Computed values

| compound | space group | system | method | mean atomic volume [Å^3/atom] |
|---|---|---|---|---|
| C12H12N2S2 | P-1 | at 3 GPa | LDA | 8.2 |
| InBN2 | R3m | - | SCAN | 10.5 |